Simulation summary

trigonal Cd₃HgMn₂Te₆ (space group P3m1, no. 156); DFT (LDA) (remark: not the ground state); net magnetic moment μ 0.83 μ_B/atom
TiAl (space group P63/mmc); DFT-PBEsol; DOS near EF (about ±0.2 eV) 1.129 states/eV per atom; mean carrier speed at the Fermi energy 3.181 10⁵ m/s